crystal	case	theory	remark	result
amorphous ternary oxide containing indium and gallium in a mole ratio of 2 to 1	In atom (neighbours O at 2.11, 2.12, 2.16, 2.19, 2.29 and 2.35 Å; nearest metal Ga at 3.05 Å; 2.94 Å from the defect) at interstitial H (charge +1; as a hydroxyl; nearest metals Ga at 2.4 Å, Ga at 2.4 Å, Ga at 2.4 Å, In at 2.8 Å and In at 2.9 Å)	r²SCAN	such values missed their lab check, which had only other elements; a learned potential made the glass	¹¹⁵In C_Q -139 MHz; asymmetry η_Q of the quadrupole coupling tensor 0.69
amorphous ternary oxide containing indium and gallium in a mole ratio of 1 to 1	In atom (neighbours O at 2.04, 2.10, 2.10, 2.21, 2.30 and 2.32 Å; nearest metal Ga at 2.85 Å; 3.93 Å from the defect) at an O vacancy (charge +2; the missing O was bonded to 1 In and 2 Ga; nearest metals Ga at 1.7 Å, Ga at 1.8 Å, In at 2.1 Å, Ga at 2.9 Å and Ga at 3.2 Å)	HSE06 on r²SCAN geometries	such values missed their lab check, which had only other elements; a learned potential made the glass; includes a lasting rearrangement of the glass	¹¹⁵In C_Q 252 MHz; asymmetry η_Q of the quadrupole coupling tensor 0.55
amorphous In-Ga-Zn oxide (In:Ga:Zn = 3:1:1)	In atom (neighbours O at 2.08, 2.15, 2.16, 2.23 and 2.30 Å; H at 1.97 Å; nearest metal Ga at 3.06 Å; 1.97 Å from the defect) at an O vacancy holding one H (charge +1; as H on metal; the missing O was bonded to 3 In; nearest metals In at 2.0 Å, In at 2.1 Å, In at 2.3 Å, Zn at 2.8 Å and Ga at 3.3 Å)	LAK on r²SCAN geometries	such values missed their lab check, which had only other elements; a learned potential made the glass; includes a lasting rearrangement of the glass	¹¹⁵In C_Q 128 MHz; asymmetry η_Q of the quadrupole coupling tensor 0.40
amorphous ternary oxide containing indium and gallium in a mole ratio of 1 to 5	In atom (bonded to 5 O at 2.08 to 2.34 Å), non-defective cell, melt-quench realization 6	r²SCAN with semicore states	such values missed their lab check, which had only other elements; a learned potential made the glass	¹¹⁵In C_Q -211 MHz